A hafnium substitutional on zirconium (Hf$_\text{Zr}$) in N1 Zr1 in P6$_{3}$/mmc (x_Hf = 25%) was studied in WC, where its density of states within about 0.4 eV of the Fermi level equals 0.287 states/eV per atom. Within vdW-DF-C09, BaMg2Sb2 in P4/nmm is found to have a density of states within about 0.4 eV of the Fermi level of 0.358 states/eV per atom. Within r²SCAN, a neutral niobium vacancy (V$_\text{Nb}$) (site 2 of 3) in Nb3 P4 Ta1 in Pm (32-atom supercell) is found to have a density of states within about 0.4 eV of the Fermi level of 0.518 states/eV per atom. Hg1 Pd6 Zn1 in P$\bar{6}$m2 was studied in GGA-PBEsol (remark: doubtful), where its density of states within about 0.4 eV of the Fermi level equals 0.813 states/eV per atom. Within LDA+SOC, an antimony substitutional on tellurium (Sb$_\text{Te}$) in Hf1 Se2 Te2 Zr1 in P2/m (x_Sb = 25%) is found to have a density of states within about 0.4 eV of the Fermi level of 0.346 states/eV per atom. A vanadium substitutional on tantalum in Cu1 S2 Ta1 in P6$_{3}$mc (1 in every 8 substituted) was studied in GGA-PBE, where its density of states within about 0.4 eV of the Fermi level equals 0.074 states/eV per atom. Within DFT-LDA, a bismuth substitutional on titanium (Bi$_\text{Ti}$) in Ba2 O6 Ru1 Ti1 in P4/mmm (1 in every 4 substituted) is found to have a density of states within about 0.4 eV of the Fermi level of 0.495 states/eV per atom, a spin polarisation near the Fermi level of 0.19 %, a net spin moment of the cell of 1.128 μB and a largest spin moment on one atom of 0.199 μB. An aluminum substitutional on silicon (Al$_\text{Si}$) in C2 Nb1 Si1 in R3m (1 in every 7 substituted) was studied in GGA-PBE, where its density of states within about 0.4 eV of the Fermi level equals 0.375 states/eV per atom. B6 Co1 Fe1 Ni4 in Cm was studied in DFT-LDA, where its density of states within about 0.4 eV of the Fermi level equals 0.416 states/eV per atom, its spin polarisation near the Fermi level equals -6.58 % and its largest spin moment on one atom equals 0.778 μB. Bi1 Ge1 Te2 in R$\bar{3}$m was studied in DFT-LDA, where its density of states within about 0.4 eV of the Fermi level equals 0.498 states/eV per atom. S substituting for C in Zr3CN in R3c (12.5% S) was studied in GGA-PBEsol, where its density of states within about 0.4 eV of the Fermi level equals 0.574 states/eV per atom. As3 Sb1 in R$\bar{3}$m was studied in WC (remark: doubtful), where its density of states within about 0.4 eV of the Fermi level equals 0.180 states/eV per atom. Neutral hafnium on the titanium site (Hf$_\text{Ti}$) in Hf1 N1 Ti1 in Pmn2$_{1}$ (24-atom supercell) was studied in r²SCAN, where its density of states within about 0.4 eV of the Fermi level equals 0.437 states/eV per atom. Within GGA-PBEsol, C1 Fe3 in Pnma is found to have a density of states within about 0.4 eV of the Fermi level of 0.974 states/eV per atom, a spin polarisation near the Fermi level of -3.03 % and a largest spin moment on one atom of 1.719 μB. Within GGA-PBE, Mo1 Si4 W1 in C2/m is found to have a density of states within about 0.4 eV of the Fermi level of 0.131 states/eV per atom. A neutral O interstitial in Fe in I4/mmm (32-atom cell) was studied in GGA-PBE, where its density of states within about 0.4 eV of the Fermi level equals 1.261 states/eV per atom, its spin polarisation near the Fermi level equals 3.94 %, its net spin moment of the cell equals 4.123 μB and its largest spin moment on one atom equals 1.720 μB. Within PBE+D3(BJ), neutral interstitial oxygen (O$_\text{i}$) in Nb1 S2 Se6 W3 in P1 (24-atom supercell) (remark: doubtful) is found to have a density of states within about 0.4 eV of the Fermi level of 0.296 states/eV per atom. Al substituting for Sn in Au2AgSn in P-6m2 (1 in 8) was studied in GGA-PBE, where its density of states within about 0.4 eV of the Fermi level equals 0.414 states/eV per atom. O8 Ti3 V1 in Cmmm was studied in DFT-LDA (remark: doubtful), where its density of states within about 0.4 eV of the Fermi level equals 0.292 states/eV per atom. Ca1 Ge1 Hg1 Sb2 in P$\bar{6}$m2 was studied in GGA-PBEsol, where its density of states within about 0.4 eV of the Fermi level equals 0.501 states/eV per atom. Within GGA-PBEsol, Ga1 In4 Sb5 in R3m (remark: doubtful) is found to have a density of states within about 0.4 eV of the Fermi level of 0.039 states/eV per atom. Neutral niobium on the tantalum site (Nb$_\text{Ta}$) in Nb1 Ru6 Ta1 in P4/mmm (32-atom supercell) was studied in MS2, where its density of states within about 0.4 eV of the Fermi level equals 1.034 states/eV per atom. Within revTPSS, neutral aluminum on the vanadium site (Al$_\text{V}$) in 211 MAX phase V$_{2}$AlC (32-atom supercell) is found to have a density of states within about 0.4 eV of the Fermi level of 0.510 states/eV per atom. Within r²SCAN, Ga2NP in P3m1 is found to have a density of states within about 0.4 eV of the Fermi level of 0.062 states/eV per atom.